Computed values

| crystal | case | theory | remark | result |
|---|---|---|---|---|
| gaseous Ir(OH)3 | name: trihydroxoiridium | ωB97M-V//ωB97X-D3(BJ) | - | ground-state multiplicity 1 |
| bare TiN(100) | reaction [C4H3S]* + Ru(tmm)(CO)3 → [C4H3S]Ru(tmm)(CO)2* + CO (Ru(tmm)(CO)3 = tricarbonyl(trimethylenemethane)ruthenium) at a full inhibitor layer of thiophene (bound by thiophene → C4H3S* + ½ H2; 3.9 per nm²), 1.78 nm² cell | optB88-vdW//r²SCAN+rVV10 | not checked against measurements | apparent activation energy relative to the separated reactants 0.88 eV; Ea from the adsorbed state 1.74 eV; reaction energy with the products still adsorbed, referenced to the separated reactants 0.56 eV; reaction energy including product desorption, relative to the separated reactants 0.59 eV |